Calculations on gaseous O3 (name: ozone) with ωB97X-D3(BJ) yield a least positive Hirshfeld charge at a single O center of -0.08 e and a highest q_Hirshfeld among the O atoms of 0.16 e.